Computed values

formula & space group & case & functional & remark & result \\
\hline
4H-silicon carbide & - & Mo in an interstitial position, 4H polytype, charge +3, spin 3/2, about C3v symmetry, nucleus: Si with 4 C at 1.76 to 2.06 Å and 1 Mo at 2.27 Å, 2.27 Å from the atom with the most spin, mean of 3 alike & HSE06 hybrid DFT & the ground state is unsure; the isotropic part lacks core polarization & weakest principal silicon-29 hyperfine coupling 12.7 MHz; intermediate-magnitude principal value of the ²⁹Si hyperfine tensor 13.4 MHz; largest-magnitude principal value of the ²⁹Si hyperfine tensor 15.2 MHz \\
PZT 50/50 & R3m & substitutional Rh on the Ti site, optimal growth conditions for doping, Rh at -0.62 eV and Ti at -7.84 eV on a chemical-potential scale where the pure elements are 0 & r²SCAN with HSE06 band edges & not checked against measurements & E$_f$(q = +2, E$_F$ = E$_{VBM}$) -0.79 eV; E$_f$(q = +1, E$_F$ = E$_{VBM}$) -0.16 eV; E$_f$(q = 0, E$_F$ = E$_{VBM}$) 0.78 eV; E$_f$(q = -1, E$_F$ = E$_{VBM}$) 2.03 eV; E$_f$(q = -3, E$_F$ = E$_{VBM}$) 8.90 eV; defect formation energy E^f for a mid-gap Fermi level 0.09 eV \\
reactant complex of the gas-phase protolysis NbH3Cp2 + HCl → NbH3CpCl + CpH & - & singlet state & ωB97X-D3(BJ) & - & length of the Nb–C bond that is cleaved in the reaction 2.37 angstrom; bond order (Mayer) of the Nb–C bond broken on going from reactants to products 2.08; length of the H–Cl bond that is cleaved in the reaction 1.32 angstrom; bond order (Mayer) of the H–Cl bond broken on going from reactants to products 0.86; distance between the Nb and Cl atoms that become bonded in the reaction 4.01 angstrom; Mayer bond order of the Nb–Cl bond formed in the reaction 0.06 \\
reactant complex of the gas-phase oxidative addition Ru(acac)2(CO) + HI → RuH(acac)2I(CO) & - & singlet; acac: acetylacetonate & ωB97M-V//ωB97X-D3(BJ) & not checked against measurements & H − H(separated reactants) at 298 K -53.7 kJ/mol \\